Calculated properties

[SCAN] rhombohedral HfMg2GeO6 (space group R3, no. 146): enthalpy of mixing ΔH_mix from the R-3 end members MgGeO3 and MgHfO3 = 29.81 meV atom⁻¹